compound; symmetry; case; method; remark; result
α-cristobalite-like CO2; P41212; -2.4% biaxial strain in the (001) plane; PBEsol+D3; -; orientationally averaged effective hole mass (harmonic average) 1.386 m_0
Al3 As2 Ga3 Sb4; Cm, No. 8; -0.8% biaxial strain parallel to (100); MS2; -; orientationally averaged effective hole mass (harmonic average) 0.192 m_0
ordered Mg0.5Zn0.5Cl2; C2/m, No. 12; (100) plane strained biaxially by +1.6%, remaining dimensions unchanged; PBEsol+D3; doubtful; orientationally averaged effective hole mass (harmonic average) 1.062 m_0
moschelite (HgI); I4/mmm; +1.5% uniaxial strain along [100]; DFT-LDA; -; "orientationally averaged effective hole mass (harmonic average) 0.358 m_0; E_strain 0.112 meV atom⁻¹; uniaxial stress (+ tensile, − compressive) 0.080 GPa"
ordered Sn0.5Ge0.5Si2N4; Pm, No. 6; +1.6% biaxial strain parallel to (001); GFN1-xTB (tight binding); -; "orientationally averaged effective hole mass (harmonic average) 2.322 m_0; E_strain 5.255 meV atom⁻¹; average in-plane stress (tensile positive) 4.438 GPa"
Ca1 In2 Se4; I-42m, No. 121; -; DFT (PBEsol); -; orientationally averaged effective hole mass (harmonic average) 1.466 m_0
Al1 Cu3 In2 O6; P-3m1, No. 164; +1% biaxial strain parallel to (10-10); DFT (PBE); doubtful: the gap is so narrow that the bands may be inverted; orientationally averaged effective hole mass (harmonic average) 1.223 m_0
Ba3 Hf1 O9 Ti2; Pmm2, No. 25; +1.6% biaxial strain parallel to (001); DFT (PBE); doubtful; orientationally averaged effective hole mass (harmonic average) 1.313 m_0